{"formula": "CoNi2Si6", "sg": "Immm", "case": "under biaxial strain of -0.8% in the (001) plane", "xc": "DFT (LDA)", "lattice constant a [Å]": 3.729, "lattice constant b [Å]": 5.279, "lattice constant c [Å]": 11.33, "density [g/cm³]": 5.135, "mean distance to the nearest neighbour [Å]": 2.283, "shortest distance from Ni to its first shell of neighbours [Å]": 2.293}
{"formula": "TiVSiGe", "sg": "Pmm2", "case": "+2.4% biaxial strain in the (001) plane", "xc": "DFT-PBE", "volume [Å³ per atom]": 15.1}
{"formula": "LuTaN2F2", "sg": "P-4m2", "xc": "SevenNet-0 (machine-learned potential)", "remark": "without LO-TO splitting", "top optical phonon [cm⁻¹]": 605}
{"formula": "CoCuAl2", "sg": "P4/mmm", "case": "uniaxial [100] strain of +0.75%", "xc": "DFT-PBE", "volume [Å³ per atom]": 12.5}
{"formula": "Co2PtNiSi4", "sg": "Pm", "xc": "DFT-PBE", "energy of formation [eV per atom]": -0.54}
{"formula": "Cd2HgSe3", "sg": "I-4m2", "xc": "Stillinger-Weber (force field)", "volume [Å³ per atom]": 27.8}
{"formula": "YSc6InN8", "sg": "Cmmm", "case": "under biaxial strain of +3% in the (001) plane", "xc": "DFT-PBE", "lattice constant a [Å]": 6.687, "lattice constant b [Å]": 9.498, "lattice constant c [Å]": 6.407, "density [g/cm³]": 4.779, "mean distance to the nearest neighbour [Å]": 2.298, "shortest distance from Sc to its first shell of neighbours [Å]": 2.253}
{"formula": "tetraindium triselenide", "sg": "R-3m", "xc": "SCAN", "remark": "doubtful: it includes the strain energy of another functional's geometry", "energy of formation [eV per atom]": -0.45}
{"formula": "Mo4STe7", "sg": "P3m1", "xc": "LAK", "remark": "doubtful: so small a gap may close between the k-points", "calculated band gap [eV]": 0.02}
{"formula": "Pt5RuGe2Si", "sg": "Pm", "case": "under biaxial strain of -2% in the (100) plane", "xc": "PET-OMat-S (machine-learned potential)", "energy relative to the unstrained cell [meV/atom]": 6.835, "mean in-plane stress, positive in tension [GPa]": -3.655}
{"formula": "Al3PAs2", "sg": "P3m1", "case": "+4.5% [11-20]/[0001] shear strain", "xc": "DFT-PBE", "hole mass (harmonic mean over directions) [m_e]": 0.278, "energy relative to the unstrained cell [meV/atom]": 5.317, "shear stress [GPa]": 1.674}
{"formula": "La2AgCuGe4", "sg": "P-4m2", "xc": "LAK", "calculated band gap [eV]": 0.00}
{"formula": "calcium nitride chloride", "sg": "P-3m1", "xc": "SevenNet-0+D3(BJ) (machine-learned potential)", "energy of formation [eV per atom]": -1.73}
{"formula": "C11b niobium disilicide", "xc": "vdW-DF-cx", "remark": "doubtful: it includes the strain energy of another functional's geometry", "energy of formation [eV per atom]": -0.50, "expt.": "NbSi2 (P6222): formation enthalpy = -32.1 kcal/mol (298 K)"}
{"formula": "caesium hexachloroplatinate", "sg": "Fm-3m", "case": "ε = +1.5% along [001], all other strain components zero", "xc": "DFT-PBE", "lowest optical phonon at the zone centre (negative if imaginary) [cm⁻¹]": 39.71, "mean electronic relative permittivity": 2.882, "long-wavelength refractive index (mean over directions)": 1.698, "birefringence (extraordinary less ordinary index)": 0.000, "expt.": "unstrained Cs2PtCl6 (cubic I1_1, Fm-3m): refractive index = 1.757 (at 589 nm)"}
{"formula": "Mg6S3Se2Te", "sg": "Cm", "xc": "PET-OMAD-S (machine-learned potential)", "lowest optical phonon at the zone centre (negative if imaginary) [cm⁻¹]": 40.18}